DFT results

Q: What does optB88-vdW give for InNi₃S₂Sn (R-3m, #166)?
A: The density of states N(E) averaged over approximately E_F ± 0.4 eV is 0.492 states/eV per atom.

Q: What does HSE06 hybrid DFT give for a bismuth-on-tellurium substitution (BiTe) in K₃SeTaTe₃ (R3m, #160) (substituted fraction x = 1/12)?
A: The cell length a is 12.61 Å, the c-axis length is 7.113 Å, the mean separation between the doped site and its nearest neighbour (NN) is 2.772 Å and the lattice volume change on a per-atom basis is 0.386 %.

Task: estimate the PBEsol+DMFT result for half-Heusler AsIrTi.
Answer: largest screened d-shell local moment in the paramagnetic phase 0.000 Bohr magnetons and largest instantaneous d-shell magnetic moment 1.539 Bohr magnetons

Task: estimate the HSE06 hybrid DFT result for a neutral Nb-on-Zr antisite in Zr2NbSi2 (P4/mbm) (30-atom cell).
Answer: density of states N(E) averaged over approximately E_F ± 0.4 eV 0.344 states/eV per atom

Task: estimate the DFT (PBEsol) result for a (11-20)-oriented surface of AgCu₂Ru (P3m1, #156) (film thickness 8.0 Å) (remark: doubtful).
Answer: maximum local spin moment 0.324 Bohr magnetons

Q: What does r2SCAN meta-GGA give for a zinc-on-silicon substitution (ZnSi) (site 2 of 2) in 4H-silicon carbide (substituted fraction x = 1/16)?
A: The substitution energy is 4.34 eV.

Task: estimate the HSE06 hybrid DFT result for the (010) surface of Mg2Ta2O7 (P-1) (5.1 Å film).
Answer: surface energy per unit area 0.85 J/m2

Task: estimate the HSE06 hybrid DFT result for B₄NiY (I4/mmm, #139).
Answer: density of states N(E) averaged over approximately E_F ± 0.4 eV 0.210 states/eV per atom

Task: estimate the r2SCAN+SOC result for a (1 1 0)-oriented surface of AgBiIn (F-43m, #216) (film thickness 4.8 Å).
Answer: surface energy per unit area 0.40 J/m2

Task: estimate the v2-sregTM result for a neutral Bi vacancy in Sc4BiSe2 (P21/m) (28-atom cell).
Answer: density of states N(E) averaged over approximately E_F ± 0.4 eV 0.761 states/eV per atom

Task: estimate the HSE06 hybrid DFT result for a (1 0 0)-oriented surface of CdSeTe₄Zn₄ (Imm2, #44) (film thickness 8.6 Å).
Answer: ⟨d_NN⟩ 2.561 Å, distance between the top and bottom atomic planes of the slab 7.126 Å and minimum distance between any two atoms 2.403 Å

Task: estimate the DFT (PBEsol) result for BaCu₂O₃ (P2/m, #10) (remark: doubtful: it relaxed to a cell whose proportions differ from the given one's by over 8%).
Answer: calculated bandgap 0.00 eV